Computed values

| Formula | Symmetry | System | Functional | Result |
|---|---|---|---|---|
| NaSn | R-3m | start: HSE06 | G0W0 from HSE06 with spin-orbit coupling | classification margin from one-shot GW 1.13 eV; E_inv (G0W0, negative for inverted bands) -1.24 eV; lasting inversion energy from one-shot GW -1.13 eV |
| Be15Al4O21 | P31m | - | G0W0 with the Bethe-Salpeter equation (from r2SCAN) | calculated optical band gap (G0W0-BSE) 9.74 eV; calculated binding energy of the exciton associated with the optical gap 0.78 eV |
| ScGe3N5 | P3m1 | - | r²SCAN | formation energy -0.45 eV/atom |
| Co3Cu5 | R-3m | - | PBEsol | crystal density 9.38 g cm⁻³; formation energy with respect to competing phases 38 meV atom⁻¹; N(E_F) 0.64 per eV per atom |